r²SCAN on HSE06 geometries predicts that Pt on Si's site next to Se on Si's site in diamond cubic Si (space group Fd-3m) (charge +1, spin 1/2, about C1 symmetry, nucleus: Si with 4 Si at 2.35 to 2.36 Å, 5.93 Å from the atom with the most spin) (remark: sensitive to the k-mesh; the isotropic part lacks core polarization) has a ²⁹Si isotropic hyperfine coupling constant of -32.9 MHz and a silicon-29 dipolar hyperfine coupling constant (A∥ − A_iso)/2 of -4.72 MHz.
DFT-HSE06 predicts that Mn on Hf's site in HfSiO4 (space group I41/amd) (charge +1, spin 2, about Cs symmetry, nucleus: Si with 4 O at 1.57 to 1.66 Å, 3.52 Å from the atom with the most spin) (remark: the ground state is unsure; the isotropic part lacks core polarization) has a ²⁹Si isotropic hyperfine coupling constant of 7.35 MHz and a silicon-29 dipolar hyperfine coupling constant (A∥ − A_iso)/2 of -0.25 MHz.
PBEsol on HSE06 geometries gives N_C–C_Si in zincblende CSi (3C polytype, charge 0, spin 1/2, about C3v symmetry, nucleus: Si with 4 C at 1.87 to 1.94 Å, 3.05 Å from the atom with the most spin, mean of 6 alike) (remark: the isotropic part lacks core polarization) a ²⁹Si isotropic hyperfine coupling constant of -6.47 MHz and a silicon-29 dipolar hyperfine coupling constant (A∥ − A_iso)/2 of -1.55 MHz.
DD-PBE0 on HSE06 geometries gives interstitial Rh in β-Si3N4 (space group P63/m) (charge -2, spin 1/2, about C3h symmetry, nucleus: Si with 4 N at 1.72 to 1.74 Å, 6.05 Å from the atom with the most spin, mean of 6 alike) (remark: this charge is never the stable one; the isotropic part lacks core polarization) a ²⁹Si isotropic hyperfine coupling constant of -2.74 MHz and a silicon-29 dipolar hyperfine coupling constant (A∥ − A_iso)/2 of -0.05 MHz.
PBEsol on HSE06 geometries predicts that Si_Zr–C_O in baddeleyite (O2Zr) (charge -1, spin 1/2, on the O site with 4 Zr at a mean 2.21 Å, about C1 symmetry, nucleus: Si with 3 O at 1.66 to 1.73 Å and 1 C at 1.86 Å, part of the defect, 1.86 Å from the atom with the most spin) (remark: this charge is never the stable one; the isotropic part lacks core polarization) has a ²⁹Si isotropic hyperfine coupling constant of 40.5 MHz and a silicon-29 dipolar hyperfine coupling constant (A∥ − A_iso)/2 of -1.36 MHz.
PBEsol on HSE06 geometries predicts that Zr_Si–Al_Si in low quartz (O2Si) (charge 0, spin 1/2, about C1 symmetry, nucleus: Si with 4 O at 1.60 to 1.62 Å, 5.45 Å from the atom with the most spin) (remark: HSE06, which gave the structure, may spread the hole too far; the isotropic part lacks core polarization) has a ²⁹Si isotropic hyperfine coupling constant of 1.20 MHz and a silicon-29 dipolar hyperfine coupling constant (A∥ − A_iso)/2 of -0.31 MHz.
DD-PBE0 on HSE06 geometries gives Zn_Si in zincblende GeSi (space group F-43m) (an ordered alloy, charge 0, spin 1, about C3v symmetry, nucleus: Si with 4 Ge at 2.40 Å, 6.04 Å from the atom with the most spin, mean of 6 alike) (remark: probably depends on the cell's size; the isotropic part lacks core polarization) a ²⁹Si isotropic hyperfine coupling constant of -0.97 MHz and a silicon-29 dipolar hyperfine coupling constant (A∥ − A_iso)/2 of -1.04 MHz.
PBEsol on HSE06 geometries gives Co_Si in sinoite (N2OSi2) (charge -2, spin 3/2, about C1 symmetry, nucleus: Si with 1 O at 1.64 Å and 3 N at 1.65 to 1.75 Å, 3.16 Å from the atom with the most spin) (remark: the isotropic part lacks core polarization) a ²⁹Si isotropic hyperfine coupling constant of -0.98 MHz and a silicon-29 dipolar hyperfine coupling constant (A∥ − A_iso)/2 of -0.35 MHz.
DFT-HSE06 gives V_O–Si_Ge in rutile GeO2 (charge +1, spin 1/2, about C2v symmetry, nucleus: Si with 5 O at 1.67 to 1.76 Å, part of the defect, 3.76 Å from the atom with the most spin) (remark: this charge is never the stable one; the isotropic part lacks core polarization) a ²⁹Si isotropic hyperfine coupling constant of -3.42 MHz and a silicon-29 dipolar hyperfine coupling constant (A∥ − A_iso)/2 of -1.03 MHz.